Pb2Sn2Se2STe in Pmm2 was studied in PET-OMat-S (machine-learned potential), where its alloy formation enthalpy from the Pmm2 parent compounds Pb2Sn2S3Te and Pb2Sn2Se3Te equals -3.494 meV atom⁻¹.